DFT results

We ran HSE06 on ScHCl (space group R-3m) (r2SCAN structure) (remark: without dispersion, so weakly bound layers or chains may lie too far apart) and found that its ⟨v$_F$⟩ is 2.82 ×10⁵ m/s.

When an O atom (bonded to 1 In, 1 Ga and 1 Zn; to 1 In, 1 Ga and 2 Zn without the defect; 2.06 Å from the defect) at interstitial H (charge +1; as a hydroxyl; nearest metals In at 2.5 Å, Zn at 2.5 Å, Zn at 2.5 Å, Ga at 2.9 Å and In at 3.2 Å) in amorphous InGaZnO_x (In/Ga/Zn molar ratio 1/1/2) is calculated with r2SCAN (remark: not checked against measurements; a learned potential made the glass; without the cell's charged background, about 0.2 eV higher per unit of positive charge; with the core hole its sign may differ), the O 1s binding energy shift in the initial-state approximation, relative to the O mean in the pristine film is 0.21 eV and the O 1s binding energy shift without final-state effects, relative to the same atom in the absence of the defect is -0.10 eV.

When an O atom (bonded to 3 Hf at 2.02 to 2.18 Å; 3.6 Å from the defect's centre; 3.0 Å into the amorphous HfO2 from the interface) at an O vacancy (charge 0; 0.9 Å into the amorphous HfO2 from the interface) in a stack of HfO$_2$ on (001) silicon is calculated with PBEsol ΔSCF on HSE06 geometries (remark: atoms' shifts narrowly missed their lab check; one small model of the interface), the core-level shift (CLS) of O 1s from its mean binding energy inside the pristine (defect-free) amorphous HfO$_2$ is 0.02 eV, the O 1s initial-state shift with respect to the average binding energy in the interior of the amorphous HfO$_2$ without the defect is 0.15 eV and the screening contribution to the O 1s binding-energy shift with respect to the average inside the a-HfO$_2$ without the defect is -0.13 eV.

When the gas-phase dissociative ionization e⁻ + GeCl(OH)2 → GeCl(OH) + OH⁺ + 2 e⁻ is calculated with CCSD(T)//ωB97X-D3(BJ) (remark: not checked against measurements), the thermodynamic energy threshold E$_{thr}$ at 0 K is 15.03 eV.

We ran PBEsol on a 6-atom Pt cluster on bare β-Si3N4(0001) (lowest form found, unreacted with the surface) (remark: the same calculation in r2SCAN+rVV10 missed its lab check; the surface is metastable, as it has a lower form; the flat form isn't level) and found that its E$_b$/n relative to isolated adatoms (positive = attractive) is -0.12 eV, its reaction energy for cluster(N) → cluster(N−1) + isolated adatom, all adsorbed is -0.12 eV, its E$_{form}$ per atom (vs. bulk metal) is 0.45 eV, its binding energy relative to separate adsorbed clusters of 4 and 2 atoms (positive if bound) is -0.60 eV and its binding energy relative to separate adsorbed clusters of 3 and 3 atoms (positive if bound) is -1.04 eV.

We ran HSE06 on a vacant O site near the interface of the Hf$_{0.5}$Zr$_{0.5}$O$_2$/SiO$_2$ stack on the (001) face of Si (3.7 Å into the amorphous Hf0.5Zr0.5O2 from interface 3, the second interface of SiO2 with Hf0.5Zr0.5O2, at a site bonded to 2 Hf + 1 Zr) (remark: one site in one model) and found that its total spin magnetic moment (q = +2) is 0.00 Bohr magnetons and its d$_{min}$(Hf–Hf) across the vacancy, q = +2 is 3.32 Å.

When the reaction CHCHCCHC* → CCHCCHC* + H* on Ni(111) is calculated with harmonic transition-state theory on RPBE//rev-vdW-DF2, the decadic logarithm of the forward rate coefficient in s⁻¹ at 200 °C is 5.4, the decadic logarithm of the forward rate coefficient in s⁻¹ at 300 °C is 6.8, the decadic logarithm of the forward rate coefficient in s⁻¹ at 400 °C is 7.8 and the 300 °C reverse rate constant per site at unit coverages, log10(k/s⁻¹) is 7.9.

When an O atom (bonded to 3 In and 1 Zn; to 2 In and 1 Zn without the defect; 3.86 Å from the defect) at an O vacancy holding one H (charge +1; as H on metal; the missing O was bonded to 3 In and 1 Zn; nearest metals Zn at 1.9 Å, In at 2.1 Å, In at 2.2 Å, In at 2.4 Å and In at 3.6 Å) in amorphous In-Ga-Zn oxide (In:Ga:Zn = 4:1:1) is calculated with r2SCAN (remark: not checked against measurements; a learned potential made the glass; without the cell's charged background, about 0.2 eV higher per unit of positive charge; with the core hole its sign may differ), the O 1s binding energy shift in the initial-state approximation, relative to the O mean in the pristine film is -0.20 eV and the O 1s binding energy shift without final-state effects, relative to the same atom in the absence of the defect is 0.25 eV.